compound, symmetry, case, theory, result, observed
Ge2 O6 Ti1, "Pbcn, no. 60", -, DFT-r2SCAN, net moment 0.00 μB per atom, -
Ge2 Os1 Ta2 W1, "C2, no. 5", -, DFT-r2SCAN, energy of formation -0.18 eV per atom, -
Cu1 Ge1 Lu1, "P63mc, no. 186", no spin, DFT-r2SCAN, energy of formation -0.71 eV per atom, -
PtI3Cl, P-1, -, r2SCAN+rVV10, density 6.24 g/cm³; energy above competing phases 13 meV/atom; cohesive energy 2.65 eV/atom, -
Cs2 F6 Se1, "Fm-3m, no. 225", -, DFT-HSE06, theoretical least direct gap 5.81 eV, -
Cu1 F4 Na2, "I4/mmm, no. 139", -, DFT-r2SCAN, largest atomic moment 0.66 μB; magnetisation 0.00 T; lead of parallel spins over the best other order -43 meV per magnetic atom, -
K1 Tl2, "P6/mmm, no. 191", -, DFT-r2SCAN, net moment 0.00 μB per atom, -
C2 K2 Pt1, "P-3m1, no. 164", -, r2SCAN+rVV10, density 4.26 g/cm³; energy above competing phases -35 meV/atom; cohesive energy 4.82 eV/atom, -
Er3 La1 N2 O3, "Cmcm, no. 63", -, DFT-PBE, energy of formation -2.68 eV per atom, -
C15 YFe2, "Fd-3m, no. 227", -, DFT-r2SCAN, density 6.68 g/cm³; energy above competing phases 56 meV/atom; cohesive energy 4.44 eV/atom; states at Fermi level 1.14 per eV per atom, -
Al1 Gd2, "Pnma, no. 62", -, DFT-r2SCAN, density 6.99 g/cm³; energy above competing phases 40 meV/atom; cohesive energy 4.18 eV/atom; states at Fermi level 0.77 per eV per atom, density = 7.116 g/cm³ (X-ray density)
Ni2 O6 Te1, "P312, no. 149", -, DFT-r2SCAN, density 5.23 g/cm³; energy above competing phases 91 meV/atom; cohesive energy 4.14 eV/atom, -
Lu4 O9 Y2, "C2/m, no. 12", -, r2SCAN+rVV10, volume 13.0 Å³ per atom, -
beta-zinc pyrovanadate, "C2/m, no. 12", -, DFT-r2SCAN, density 4.30 g/cm³; energy above competing phases 23 meV/atom; cohesive energy 5.15 eV/atom, -
Ca8 H1, "Fm-3m, no. 225", -, DFT-r2SCAN, density 1.60 g/cm³; energy above competing phases 47 meV/atom; cohesive energy 2.18 eV/atom; states at Fermi level 0.80 per eV per atom, -
Ba3 Ho4 O9, "R3, no. 146", -, DFT-PBEsol, density 7.68 g/cm³, -